Simulation summary

According to r²SCAN, Ti4AlN2 (space group Cmcm) has a shear modulus μ of 120 GPa, an elastic modulus of 295 GPa, a Poisson's ratio of 0.23, a volumetric mass density of 4.67 g/cm3, a bulk modulus (K) of 185 GPa and a Ranganathan–Ostoja-Starzewski anisotropy index of 0.27.

According to r2SCAN+rVV10, barium calcium telluride (Ba2CaTe3) (space group P-3m1) has a shear modulus μ of 20.4 GPa, an elastic modulus of 51.2 GPa, a Poisson's ratio of 0.26, a volumetric mass density of 4.92 g/cm3, a bulk modulus (K) of 35.1 GPa and a Ranganathan–Ostoja-Starzewski anisotropy index of 1.2.